{"compound": "clean TiN(100) surface", "system": "reaction Mo(PhEt)2 → C16H19Mo* + H* (by C-H scission, on the surface's metal atoms; Mo(PhEt)2 = bis(ethylbenzene)molybdenum) at a full inhibitor layer of pyridine (bound by pyridine → C5H4N* + ½ H2; 4.5 per nm²), less one molecule per cell,, surface cell area 1.78 nm²", "method": "r²SCAN+rVV10", "remark": "not checked against measurements; a structure isn't fully relaxed; other bonds change too", "final-state energy with products adsorbed, relative to reactants at infinite separation [eV]": -0.03}